Computed values

Q: What does GFN1-xTB (tight binding) give for C in Fd-3m (+2.4% uniaxial strain along [111], other dimensions held)?
A: The strain energy per atom is 12.65 meV/atom and the uniaxial stress (+ tensile, − compressive) is 29.69 GPa.

Q: What does DFT (r2SCAN) give for triclinic BaSrAl4O8 in P1?
A: The Voigt–Reuss–Hill shear modulus is 44.14 GPa, the Young's modulus E in the Hill approximation is 112.9 GPa, the highest zone-center phonon frequency of the computed cell is 929.8 cm^-1, the Poisson's ratio (Voigt–Reuss–Hill average) is 0.279, the longitudinal sound velocity v_l (polycrystalline) is 6.151 km s⁻¹ and the polycrystalline shear wave velocity is 3.406 km s⁻¹.

Q: What does mBEEF give for cubic Ni4MnGe3 in Im-3m (remark: not the ground state)?
A: The total magnetic moment per atom is 0.56 μ_B/atom.

Q: What does DFT (PBEsol) give for CdHgZn3Se5 in R3m?
A: The B_0 is 58 GPa.

Q: What does DFT (LDA) give for defect chalcopyrite cobalt thiogallate?
A: The largest on-site spin moment is 2.087 μB.

Task: estimate the r²SCAN+SOC result for GaAl3AsSb3 in P3m1 (+2.4% uniaxial strain along [0001], other dimensions held).
Answer: strain energy per atom 6.117 meV/atom and uniaxial stress (+ tensile, − compressive) 2.877 GPa

Q: What does PBE0 give for anticotunnite lithia (under biaxial strain of +1.2% in the (001) plane)?
A: The computed E_g^dir is 8.093 eV.

Task: estimate the DFT (r2SCAN) result for cubic Ni2SnGe3 in Pn-3m (remark: doubtful).
Answer: near-Fermi-level density of states (DOS, window half-width ≈ 0.4 eV) 0.333 states/eV per atom

Task: estimate the DFT (r2SCAN) result for monoclinic TiVGe2Si2 in C2 (constrained to the TiNbGe2Si2 lattice).
Answer: electron-phonon coupling constant λ 0.263 and mean free path l_e of conduction electrons at 300 K 9.640 nm

Task: estimate the DFT (r2SCAN) result for tetragonal CsAgBr2 in P4/nmm (remark: without LO-TO splitting).
Answer: top zone-centre optical mode 157 cm^-1

Q: What does DFT (r2SCAN) give for tetragonal Ga5As3Sb2 in I-4m2?
A: The cell volume per atom is 25.1 Å3/atom.

Q: What does MACE-MPA-0 (machine-learned potential) give for tetragonal MgZn4Te5 in I-4m2?
A: The lowest zone-centre optic mode frequency (negative when imaginary) is 36.71 cm^-1.

Task: estimate the TASK result for AgCu2AsSe4 in I-42m.
Answer: near-Fermi-level density of states (DOS, window half-width ≈ 0.2 eV) 0.053 states/eV per atom

Q: What does DFT (r2SCAN) give for In2Al3As3P2 in R3m?
A: The D_calc is 4.135 g cm⁻³, the mean nearest-neighbour (NN) spacing is 2.437 angstrom, the length of lattice vector a is 4.081 angstrom, the lattice constant c is 49.91 angstrom and the ⟨d_NN⟩ (P site, 4-fold coordination) is 2.485 angstrom.

Q: What does DFT (PBEsol) give for fluorite-type PtSn2 (under biaxial strain of +1% in the (111) plane)?
A: The lowest zone-centre optic mode frequency (negative when imaginary) is 123.8 cm^-1.

Task: estimate the DFT (r2SCAN) result for rhombohedral KInO2 in R-3m (constrained to the KLuO2 lattice).
Answer: mean nearest-neighbour (NN) spacing 2.378 angstrom and ⟨d_NN⟩ (In site, 6-fold coordination) 2.249 angstrom

Q: What does DFT (LDA) give for rhombohedral In4PBiSb2 in R3m?
A: The near-Fermi-level density of states (DOS, window half-width ≈ 0.2 eV) is 0.084 states/eV per atom.

Q: What does GW (G0W0@PBE) give for half-Heusler YNiBi (at a pressure of 4 GPa)?
A: The computed electronic band gap is 0.76 eV.

Task: estimate the hybrid DFT (HSE06) result for rhombohedral Pb4Mg3Se2Te5 in R3m.
Answer: computed E_g^dir 1.400 eV and reciprocal of the direction-averaged inverse hole effective mass 0.888 mₑ

Q: What does DFT (r2SCAN) give for tetragonal VNi2Ag in P4/mmm?
A: The near-Fermi-level density of states (DOS, window half-width ≈ 0.2 eV) is 0.938 states/eV per atom.

Task: estimate the AM05 result for tetragonal Mg2AgGaTe4 in I-42m ([001] axis strained by +4.5%, remaining dimensions unchanged).
Answer: strain energy per atom 11.47 meV/atom and uniaxial stress (+ tensile, − compressive) 2.244 GPa

Task: estimate the DFT (PBEsol) result for cubic RuAu3 in Pm-3m (remark: without LO-TO splitting).
Answer: top zone-centre optical mode 174 cm^-1

Task: estimate the PET-OMat-S (machine-learned potential) result for tetragonal BaCuGaSi2 in I-4m2.
Answer: B_0 68 GPa

Task: estimate the BEEF-vdW result for triclinic Pb2Hg4Se3S3 in P1 (under biaxial strain of +2% in the (001) plane) (remark: doubtful: it relaxed to a cell whose proportions differ from the given one's by over 8%).
Answer: cell volume per atom 32.9 Å3/atom